Computed values

When gaseous GeH(GeH3)⁻ (doublet, anion of: (germyl)hydridogermanium) is calculated with ωB97X-D3(BJ), the Hirshfeld charge on the central Ge atom is -0.45 e, the Hirshfeld charge on the lone H on the central Ge is -0.15 e, the Hirshfeld charge on the germyl ligand is -0.40 e, the Hirshfeld spin population on the central Ge atom is 0.83, the Hirshfeld spin population on the lone H on the central Ge is 0.03 and the Hirshfeld spin population on the germyl ligand is 0.14.